First-principles data

Zr3O (P6322); MACE-MPA-0 (machine-learned potential); enthalpy of formation -1.4 eV per atom